{"formula": "diamond cubic Si", "sg": "Fd-3m", "case": "Zn on Si's site next to interstitial Li, charge 0, spin 1/2, about C1 symmetry, nucleus: Si with 4 Si at 2.36 to 2.37 Å, 5.91 Å from the atom with the most spin", "xc": "hybrid DFT (HSE06)", "remark": "probably depends on the cell's size; the isotropic part lacks core polarization", "isotropic hyperfine interaction with the ²⁹Si nucleus [MHz]": -6.73, "anisotropic ²⁹Si hyperfine constant b (A∥ = a + 2b) [MHz]": -4.90}